First-principles data

Calculations on a neutral Hf vacancy (site 3 of 4) in Hf3TiN4 (C2/m) (48-atom cell) with hybrid DFT (HSE06) yield a density of states within about 0.4 eV of the Fermi level of 0.249 states/eV per atom.

With hybrid DFT (HSE06), we obtain for Ag3Br3Cl2 (Cm) a density of states within about 0.4 eV of the Fermi level of 0.251 states/eV per atom.

With HISS, we obtain for a neutral N vacancy (V_N) (site 2 of 3) in HfTi7N4 (Imm2) (36-atom cell) a density of states within about 0.4 eV of the Fermi level of 0.373 states/eV per atom.

With r2SCAN-L, we obtain for Au at the Pd position (Au_Pd) (next to 2 Mg and 10 Pd) in MgPd5 (R32) (1 in 20) a density of states within about 0.4 eV of the Fermi level of 1.191 states/eV per atom.

With OFR2, we obtain for neutral antisite Ti on the Nb sublattice (Ti_Nb) in TiNbMo6 (Amm2) (32-atom cell) a density of states within about 0.4 eV of the Fermi level of 0.700 states/eV per atom.

With DFT (r2SCAN), we obtain for Pb at the Ag position (Pb_Ag) in Mg5RhAg (P4/mmm) (1 in 4) a density of states within about 0.4 eV of the Fermi level of 0.379 states/eV per atom.

With DFT (PBEsol), we obtain for Na substituting for Zr in YZr2Zn9 (C2/m) (1 in 6) a density of states within about 0.4 eV of the Fermi level of 0.568 states/eV per atom.

With DFT (r2SCAN), we obtain for a neutral Zn vacancy (V_Zn) (site 1 of 3) in La2AgZn4Ge3 (P-4m2) (30-atom cell) a density of states within about 0.4 eV of the Fermi level of 0.309 states/eV per atom.

With DFT (r2SCAN), we obtain for Zn at the Si position (Zn_Si) in VSi2 (vanadium disilicide) (P3212) (1 in 18) a density of states within about 0.4 eV of the Fermi level of 0.430 states/eV per atom.

With DFT (PBEsol), we obtain for α-copper(II) orthovanadate (remark: doubtful: the cells may be in different spin or electronic states, so their differences needn't come from the stated change) a density of states within about 0.4 eV of the Fermi level of 0.319 states/eV per atom, a spin polarisation near the Fermi level of -37.34 % and a largest spin moment on one atom of 0.505 μB.

Calculations on Ba3PbCu4Te8 (I4mm) with DFT (r2SCAN) yield a density of states within about 0.4 eV of the Fermi level of 0.254 states/eV per atom.

With WC, we obtain for a neutral Ge vacancy in tetragonal GeP (I4mm) (32-atom cell) a density of states within about 0.4 eV of the Fermi level of 0.274 states/eV per atom.